DFT results

Formula & Case & Functional & Remark & Result \\
\hline
cubic diamond (carbon) & substitutional Zr, charge -1, spin 1/2, about D2d symmetry, nucleus: C with 4 C at 1.54 to 1.55 Å, 4.37 Å from the atom with the most spin, mean of 8 alike & PBEsol on HSE06 geometries & - & ¹³C isotropic hyperfine parameter a_iso 8.55 MHz; ¹³C anisotropic hyperfine parameter b (A∥ = a + 2b) 0.42 MHz; ∫(ρ↑ − ρ↓) dV over the atom's Voronoi cell 0.005 electrons \\
MoO2Cl2* → MoOCl2* + O* step on Si-terminated Mo3Si(110) at a N(CH3)2 precoverage of 3.7 nm⁻² & surface cell area 1.35 nm² & RPBE//rev-vdW-DF2 & the layer rearranges into a higher form than its reference, and a lower one may exist; the search may have missed a lower arrangement of the layer & E_a,app (from the gas-phase reactant) 1.03 eV; ΔΔE_TS (covered − clean, each vs. gas phase) 1.45 eV \\